Computed values

HSE06 gives PtW (space group P4/nmm, #129) a lowest optical phonon at the zone centre (negative if imaginary) of 47.81 cm⁻¹. r²SCAN predicts that Ca2CdNi2 (space group Immm, #71) has a lowest optical phonon at the zone centre (negative if imaginary) of 101.5 cm⁻¹. r²SCAN predicts that AlIn5N3P3 (space group P3m1, #156) has a lowest optical phonon at the zone centre (negative if imaginary) of 35.63 cm⁻¹. SevenNet-l3i5 (machine-learned potential) gives inverse perovskite InLa3O (under uniaxial strain of +2.25% in the [110] direction) a lowest optical phonon at the zone centre (negative if imaginary) of 26.65 cm⁻¹. HSE06 predicts that Al3Cu2Ru (space group P-3m1, #164) has a lowest optical phonon at the zone centre (negative if imaginary) of 122.2 cm⁻¹. LDA predicts that Ga2InP2Sb (space group Imm2, #44) has a lowest optical phonon at the zone centre (negative if imaginary) of 38.74 cm⁻¹. PET-MAD-S 1.6 (machine-learned potential) predicts that In3NAs2 (space group P3m1) (+2% biaxial strain in the (10-10) plane, other dimensions held) has a lowest optical phonon at the zone centre (negative if imaginary) of 40.30 cm⁻¹. HSEsol predicts that Zr2S (space group P63/mmc) (-1.5% uniaxial strain along [0001]) has a lowest optical phonon at the zone centre (negative if imaginary) of 90.71 cm⁻¹. LDA predicts that WC-type BRu has a lowest optical phonon at the zone centre (negative if imaginary) of 569.1 cm⁻¹. GGA-PBEsol gives BaSr3Ni4Si4 (space group I4mm) (+2.25% biaxial strain in the (100) plane) a lowest optical phonon at the zone centre (negative if imaginary) of 62.98 cm⁻¹. PET-MAD-S 1.6 (machine-learned potential) predicts that Si2TiV2Zr (space group P4mm, #99) has a lowest optical phonon at the zone centre (negative if imaginary) of 151.1 cm⁻¹. MACE-MPA-0 (machine-learned potential) predicts that Ag2Cu2InSn (space group I4mm, #107) (lattice parameters set to Pd2Cu2InSn values) has a lowest optical phonon at the zone centre (negative if imaginary) of 60.02 cm⁻¹. PET-OMAD-S+D3(BJ) (machine-learned potential) predicts that kesterite-type Cu2Se4SnZn (strained +4.5% in shear between [110] and [001]) has a lowest optical phonon at the zone centre (negative if imaginary) of 53.22 cm⁻¹. GGA-PBEsol gives PbZnSeTe (space group P3m1) (on the lattice of CdZnSeTe) a lowest optical phonon at the zone centre (negative if imaginary) of -35.59 cm⁻¹. PET-OMAD-S (machine-learned potential) gives MoSi2-type AlAu2 ((110)-plane biaxial strain: +3%, cell clamped out of plane) a lowest optical phonon at the zone centre (negative if imaginary) of 58.98 cm⁻¹. HSE06 predicts that L12 NbRh3 has a lowest optical phonon at the zone centre (negative if imaginary) of 147.7 cm⁻¹. GGA-PBEsol predicts that Se7Y4Zn (space group Cm, #8) has a lowest optical phonon at the zone centre (negative if imaginary) of 34.80 cm⁻¹. PET-OMat-S (machine-learned potential) predicts that Mo3Pb (space group Pm-3n) has a lowest optical phonon at the zone centre (negative if imaginary) of 74.32 cm⁻¹. HSE06 gives NbV4 (space group R-3m, #166) (under an applied pressure of 12 GPa) a lowest optical phonon at the zone centre (negative if imaginary) of 172.7 cm⁻¹. r2SCAN+D3(BJ) gives GaO4Sb (space group F-43m, #216) a lowest optical phonon at the zone centre (negative if imaginary) of -131.1 cm⁻¹, a mean electronic relative permittivity of 2.342, a long-wavelength refractive index (mean over directions) of 1.530 and a birefringence (extraordinary less ordinary index) of 0.000. HSE03 predicts that CaNi (space group P63/mmc, #194) (remark: doubtful) has a lowest optical phonon at the zone centre (negative if imaginary) of 21.81 cm⁻¹. GGA-PBEsol predicts that AuMgSe4Zn2 (space group I-42m, #121) (+2.4% (001) biaxial strain) has a lowest optical phonon at the zone centre (negative if imaginary) of 37.83 cm⁻¹. HSE06 predicts that antifluorite Li2Te (-1% (001) biaxial strain) has a lowest optical phonon at the zone centre (negative if imaginary) of 258.1 cm⁻¹. GGA-PBEsol gives Cu2InGaTe4 (space group I-42m) (+1.5% biaxial strain in the (001) plane, other dimensions held) a lowest optical phonon at the zone centre (negative if imaginary) of 50.87 cm⁻¹.